When SnTe2(0001) (P-3m1) (22.8 Å film) is calculated with PET-OMat-S (machine-learned potential), the surface energy γ is 0.13 J/m².

When AlCoTi(100) (Cmcm) (7.7 Å film) is calculated with r2SCAN, the surface energy γ is 2.15 J/m².